Calculated properties

Compound; Case; Functional; Remark; Energy above the wurtzite film [meV per formula unit]
layered hexagonal GaN co-doped with 8.33 cat% Mg and 8.33 cat% Hf, held flat; wz (0001) in-plane lattice, ε∥ = 0%, 1 SQS, Ga₄₀Mg₄Hf₄N₄₈; DFT (r2SCAN); not checked against measurements; 436.0
layered hexagonal (held flat) AlN with Zn on 16.7% of the cation sites and Zr on 16.7% of the cation sites; clamped to the wurtzite phase's (0001) plane at +1% biaxial strain, one quasi-random Al32Zn8Zr8N48 cell; DFT (LDA); not checked against measurements; 223.1